First-principles data

[LAK on r2SCAN geometries] a-In-Ga-O (cation ratio In:Ga = 1:1), In atom (bonded to 6 O at 2.11 to 2.44 Å), defect-free, quenched sample 4 (remark: such values missed their lab check, which had only other elements; a learned potential made the glass): ¹¹⁵In quadrupolar coupling constant C_Q = 209 MHz
[DFT-PBEsol] NiSi2 (space group Fm-3m), Ni on Si's site (remark: not checked against measurements): trace of the relaxation volume tensor = -7.5 Å³, dE_f/dε for biaxial strain in the (001) plane, tension positive = 43 meV/%, strain coefficient of the formation energy for uniaxial stress along [100], tension positive = 13 meV/%
[transition-state theory on ωB97M(2)//PBE0-D3(BJ)] gas-phase reaction Ta(OMe)5 + NH3 → Ta(NH2)(OMe)4 + MeOH (remark: not checked against measurements; the saddle lies below the separated products; the barrier from the reactants' complex may be much higher): log10 of the effective first-order rate constant in s⁻¹ for 100 Pa of coreactant at 200 °C = 0.0, log10 of the effective first-order rate constant in s⁻¹ for 100 Pa of coreactant at 300 °C = 0.3, log10 of the effective first-order rate constant in s⁻¹ for 100 Pa of coreactant at 400 °C = 0.5
[HSE06-D3(BJ)//r2SCAN+rVV10] α-cristobalite SiO2(101) with 4.9 F per nm², etch step (*O)3SiF + HF(g) → (*O)2SiF2 + *OH (HF breaking the Si-O back bond), 1.63 nm² cell: calculated electronic gap of the starting thin slab model, counting surface states = 8.23 eV, highest occupied level of the slab relative to the vacuum level before reaction = -10.3 eV, energy of the lowest unoccupied state of the initial slab, referenced to vacuum = -2.07 eV, calculated E_gap (thin slab, incl. surface states, TS) = 8.11 eV, calculated energy gap Eg of the thin slab with its surface states after reaction, before product desorption = 8.19 eV
[RPBE//rev-vdW-DF2] ruthenium (10-11) surface with adsorbed HCOO, 0.93 nm² cell: average formation energy per adsorbate at a coverage of 7.6 nm⁻², relative to gas-phase H₂O, CH₄ and H₂ = 1.81 eV, average formation energy per adsorbate at a coverage of 8.6 nm⁻², relative to gas-phase H₂O, CH₄ and H₂ = 2.13 eV, average formation energy per adsorbate at a coverage of 10.8 nm⁻², relative to gas-phase H₂O, CH₄ and H₂ = 2.76 eV
[DFT-r2SCAN] amorphous InGaZnO4 (cooled at 3 K/ps), Zn atom (bonded to 4 O; to 5 O without the defect; 3.60 Å from the defect) at interstitial H (charge -1; as a hydroxyl; nearest metals Ga at 2.4 Å, In at 2.6 Å, Ga at 2.7 Å, Ga at 2.9 Å and Zn at 3.1 Å) (remark: not checked against measurements; a learned potential made the glass; metals trap two of the electrons, and in HSE06 such forms are almost never as stable as charge +1; without the cell's charged background, about 0.2 eV higher per unit of positive charge; with the core hole its sign may differ): initial-state Zn 1s core-level binding energy shift relative to the Zn average in the defect-free film = 0.34 eV, initial-state Zn 1s core-level shift (CLS) from the same atom's binding energy in the pristine structure = 0.43 eV
[HSE06 on r2SCAN geometries] amorphous In-Ga-Zn oxide (In:Ga:Zn = 1:3:6), Zn atom (bonded to 4 O; 3.34 Å from the defect) at interstitial H (charge +1; as a hydroxyl; nearest metals Zn at 2.4 Å, Zn at 2.5 Å, Zn at 2.6 Å, Zn at 2.8 Å and Zn at 2.9 Å) (remark: such values missed their lab check; a learned potential made the glass; includes a lasting rearrangement of the glass): C_Q(⁶⁷Zn) = -21.9 MHz
[r2SCAN+rVV10] Mo(110) + 0.9 F nm⁻² (terrace), etch step *MoF4 + *F → MoF5(g) (the Mo is an adatom, and takes F from the terrace), 1.12 nm² cell (remark: not checked against measurements): reaction energy to the adsorbed products, before desorption = 0.96 eV, energy of reaction forming the adsorbed product, lowest-energy structure found = 0.67 eV
[DFT-r2SCAN] Ga₂O₃ (amorphous), Ga atom (bonded to 5 O; 2.41 Å from the defect) at interstitial H (charge -1; as a hydroxyl; nearest metals Ga at 2.4 Å, Ga at 2.4 Å, Ga at 2.8 Å, Ga at 3.2 Å and Ga at 3.4 Å) (remark: such values missed their lab check; a learned potential made the glass; metals trap two of the electrons, and in HSE06 such forms are almost never as stable as charge +1; includes a lasting rearrangement of the glass): ⁷¹Ga quadrupole coupling C_Q (eQV_zz/h) = 5.7 MHz, electric-field-gradient (EFG) asymmetry η = 0.30
[PBEsol on r2SCAN+rVV10 geometries] anatase TiO2, (112) film at -3% biaxial strain, space group C2/c, the ideal anatase cell's axes a ≤ b (remark: this method missed its lab check): ε∞,aa = 6.89, ε^∞_bb = 6.89, high-frequency dielectric constant along c = 6.28
[DFT-r2SCAN] N-doped amorphous In-Zn-O (one N_O, In:Zn = 1:5), at an O site originally bonded to Zn at 1.94 Å, Zn at 1.96 Å, Zn at 1.96 Å, Zn at 2.03 Å, Fermi level at the conduction band minimum, against ½N2 and ½O2 (remark: a learned potential made the glass; not checked against measurements, and a related check on crystals missed; one site in one model): E_f (q = +1) = 5.46 eV, E_f (q = -1) = 4.28 eV
[DD-PBE0] hydrogen interstitial (H_i) in amorphous In-Ga oxide with In:Ga = 1:2 (remark: a learned potential made the glass; not checked against measurements; in r2SCAN it would probably ionise first at some sites): site-to-site standard deviation of the lowest H hopping barrier, metal-to-metal hops, q = -1 = 0.37 eV
[HSE06-D3(BJ)//r2SCAN+rVV10] (0001) surface of β-Si₃N₄ with 6.0 OH and 6.0 NH groups per square nanometre, reaction N-H* + HfI4 → N-HfI3* + HI, 1.50 nm² cell (remark: r2SCAN+rVV10 missed its lab check on barriers; includes a surface proton's move; other bonds change too; the saddle may be that of another motion; the slab has a lower form): activation barrier relative to the adsorbed state = 2.56 eV
[ωB97X-D3(BJ)] gaseous CoCl2(OH2)⁻, triplet, in loosely held pieces, anion of: aquadichlorocobalt: minimum interatomic separation between Co and Cl = 2.176 Å, internuclear separation R(Co–O) = 3.240 Å
[ωB97M-V/SMD//B3LYP-D4] aqueous-phase Ge–H bond breaking by the H₂F₃⁻ ion in GeH(GeH₃)₂-H (a molecular model of germanium), 3 further explicit waters, etchant at 1 mol/L, direct path with no adduct (remark: this method missed its lab check; ωB97M-V's barriers for Ge and SiGe are far above those from measured etch rates): largest free energy barrier at 25 °C measured from the reactants or any preceding minimum = 134.6 kJ/mol, log10 of the reaction rate per bond in 1/s from the Eyring equation at 25 °C with 1 M etchant = -10.8, dilute-limit log k at 25 °C (k = second-order Eyring rate constant per bond in M⁻¹ s⁻¹) = -10.8
[HSE06-D3(BJ)//r2SCAN+rVV10] amorphous WO3 with 4.1 OH per nm² (a model of tungsten's native oxide), reaction [C2H3O2]* + Hf(NMe2)4 → NMe2* + [C2H3O2]Hf(NMe2)3 (Hf(NMe2)4 = tetrakis(dimethylamido)hafnium) at a full inhibitor layer of acetic acid (bound by AcOH + OH* → C2H3O2* + H2O; 3.4 per nm²), 1.46 nm² cell (remark: not checked against measurements; from a constrained structure, not a true saddle; its electronic state is in doubt; may be too low, as electrons probably enter the slab's coarsely sampled conduction band; one patch of a glass that a learned potential made): ETS − E(separated reactants) = 0.29 eV, activation barrier relative to the adsorbed state = 1.61 eV
[ωB97X-D3(BJ)] bimolecular gas-phase insertion step SiH₂ + MoCl₅ → Mo(SiH₂Cl)Cl₄: internuclear distance R(Mo-Cl) of the ruptured bond in the reaction product = 2.78 Å, Mayer bond order of the broken Mo-Cl bond in the product = 0.32, product Mo-Si bond length (bond formed by the reaction) = 2.48 Å, Mo-Si Mayer BO (bond formed, product) = 0.87, product Si-Cl bond length (bond formed by the reaction) = 2.07 Å, Si-Cl Mayer BO (bond formed, product) = 1.01
[r2SCAN+rVV10] adsorbate-free Si(001)-(2x1), gain peak (mostly the symmetric Si-H stretch of SiH3 bonded to Si) in the infrared difference spectrum (after less before, reacting groups only, field normal to the surface, 20 cm-1 line width) of the step SiH4(g) → SiH3* + H* (at the two atoms of one dimer (bare Si and bare Si)), 2.4 nm² cell (remark: the product may have lower forms): harmonic frequency = 2195 cm-1
[r2SCAN on r2SCAN+rVV10 geometries] hydroxylated monoclinic HfO₂(-111) surface (2.3 terminal OH/nm², 2.3 bridging OH/nm²), C atom (in C9H17HfN2; bonded to 3 H and N; one of 4 alike) of the adsorbed product of the step O-H* + HfCp(NMe2)3 → O-Hf(C5H5)(NMe2)2* + HNMe2, coverage 0.76 per nm² (remark: the product may have lower forms): C Bader charge (ground state) = 0.31 e, net Bader charge of the core-ionized carbon atom, core-hole charge included = -0.80 e, screening electrons gained by the adsorbate with the core hole (Bader count, which overstates charge transfer) = 0.15, spread of the C 1s initial-state shifts across like atoms (highest minus lowest) = 0.17 eV
[rev-vdW-DF2] clean NiSi(010) with adsorbed Ni(CO)₄, face indexed in Pnma with b the shortest axis, coverage 0.89 per nm², intact (remark: may include a relaxation of the slab itself; partly dissociated, with a bond stretched by over 18%; the thin slab distorts; the surface is metastable, as it has a lower form; at best metastable, as a reacted form is lower in r2SCAN+rVV10): shortest bond from adsorbate C to surface Ni = 1.84 Å
[DFT-HSE06] theta-Al2O3 (space group C2/m), interstitial H, in its lowest form at each charge (remark: not checked against measurements): relaxation volume (charge state -1, electron reservoir at the VBM) = 5.6 Å³, relaxation volume (charge state -1, electron reservoir at the CBM) = -1.7 Å³, formation energy shift per percent of tensile biaxial (001) strain, q = -1, at EF = EV = -60 meV/%, linear coefficient of E_f(ε) for uniaxial stress in the [100] direction, ε > 0 in tension, charge state -1, εF at the VBM = -48 meV/%
[RPBE ΔSCF on r2SCAN+rVV10 geometries] clean NiAl(110), N atom (in N2; bonded to N, and to Ni of the surface) of reacted N2O (split into N2 (on Ni) and O (on Al and Ni)), coverage 1.08 per nm² (remark: its lab check passed, but had no case like this; other products may be lower): N 1s binding energy (referenced to the Fermi level, calibrated to one measured line) = 400.45 eV
[DFT-r2SCAN] (10-10)-oriented 180° domain wall in AlP with the wurtzite structure, the zigzag inversion boundary IDB*, at -3% biaxial strain across the polar axis (remark: not checked against measurements): wall energy = 243.3 mJ/m², energy barrier for domain-wall motion by one step, per unit area = 539.7 mJ/m², polarization change across the domain wall = 197.1 μC/cm²
[r2SCAN+rVV10//rev-vdW-DF2] AlH(CH3)F adsorbed on Al-terminated γ-TiAl(110) (remark: the same calculation in rev-vdW-DF2 missed its lab check; the slab's lower magnetic state isn't used): adsorption energy (negative values indicate binding) = -2.13 eV, formation energy ΔEf with respect to solid aluminum and gaseous CH₄, HF and H₂ = -2.30 eV